DFT results

* PbY2Br2 (R-3m, No. 166): r2SCAN+rVV10 states at Fermi level with spin-orbit coupling 0.10 per eV per atom
* HfZr3Ru4 (R-3m, No. 166): r2SCAN states at Fermi level with spin-orbit coupling 0.21 per eV per atom, cohesive energy with spin-orbit coupling 6.66 eV/atom
* Sr3IrIn3Ge2 (P-62m, No. 189): r2SCAN states at Fermi level with spin-orbit coupling 0.68 per eV per atom
* HoSb (Fm-3m, No. 225): r2SCAN+rVV10 states at Fermi level with spin-orbit coupling 0.11 per eV per atom
* HfTcRhSn (F-43m, No. 216): r2SCAN states at Fermi level with spin-orbit coupling 0.03 per eV per atom
* CaPd4Sn6 (I-42m): r2SCAN states at Fermi level with spin-orbit coupling 0.53 per eV per atom
* UAuSi (P-6m2, No. 187): r2SCAN states at Fermi level with spin-orbit coupling 0.84 per eV per atom
* TiTaSn4 (I4/mcm, No. 140): r2SCAN states at Fermi level with spin-orbit coupling 0.61 per eV per atom
* Sc6SiAs2Te3 (C2/m): r2SCAN states at Fermi level with spin-orbit coupling 0.40 per eV per atom
* CePaSe4 (P4/mmm, No. 123): r2SCAN+rVV10 states at Fermi level with spin-orbit coupling 0.62 per eV per atom
* MnNiRhSn (F-43m, No. 216): r2SCAN states at Fermi level with spin-orbit coupling 0.75 per eV per atom
* LaAu2Ga3 (P6/mmm, No. 191): r2SCAN states at Fermi level with spin-orbit coupling 0.30 per eV per atom
* Zr6MoBi2 (P-62m, No. 189): r2SCAN states at Fermi level with spin-orbit coupling 0.59 per eV per atom
* NaTl3Mn2Cl9 (P-3m1, No. 164): r2SCAN+U+rVV10 states at Fermi level with spin-orbit coupling 0.14 per eV per atom
* Ba4SnGe (C2/c): r2SCAN states at Fermi level with spin-orbit coupling 0.35 per eV per atom
* V2Au3 (P4/nmm, No. 129): r2SCAN states at Fermi level with spin-orbit coupling 0.50 per eV per atom
* CaAuInAl (Amm2, No. 38): r2SCAN states at Fermi level with spin-orbit coupling 0.29 per eV per atom
* BaAuZn11 (C2/m, No. 12): r2SCAN states at Fermi level with spin-orbit coupling 0.32 per eV per atom
* Ta2Co3 (Fdd2, No. 43): r2SCAN states at Fermi level with spin-orbit coupling 0.90 per eV per atom, cohesive energy with spin-orbit coupling 5.84 eV/atom
* Ba7PtAu3 (Cm, No. 8): r2SCAN states at Fermi level with spin-orbit coupling 0.74 per eV per atom
* SmPdSb (P63/mmc): r2SCAN states at Fermi level with spin-orbit coupling 0.31 per eV per atom
* Ba4BiOTe (Cmcm, No. 63): r2SCAN+rVV10 states at Fermi level with spin-orbit coupling 0.67 per eV per atom
* Y3Mg3Rh2Au (P-62m): r2SCAN states at Fermi level with spin-orbit coupling 0.58 per eV per atom
* TaAu5 (C2/m, No. 12): r2SCAN states at Fermi level with spin-orbit coupling 0.42 per eV per atom
* TiNbSn (P63/mmc, No. 194): r2SCAN states at Fermi level with spin-orbit coupling 0.85 per eV per atom
* FrInBi2 (C2/c, No. 15): r2SCAN+rVV10 states at Fermi level with spin-orbit coupling 0.19 per eV per atom
* CaAu2Sb (Fm-3m, No. 225): r2SCAN states at Fermi level with spin-orbit coupling 0.51 per eV per atom
* Ba2Cu3AuSb4 (P-4m2): r2SCAN states at Fermi level with spin-orbit coupling 0.35 per eV per atom
* LaPtAuIn2 (P4/nmm, No. 129): r2SCAN states at Fermi level with spin-orbit coupling 0.57 per eV per atom
* ThIrIn5 (P4/mmm, No. 123): r2SCAN states at Fermi level with spin-orbit coupling 0.50 per eV per atom
* Ca3Au8Ge3 (C2/m): r2SCAN states at Fermi level with spin-orbit coupling 0.36 per eV per atom
* Sr3Pt8Ag (R3m, No. 160): r2SCAN states at Fermi level with spin-orbit coupling 0.58 per eV per atom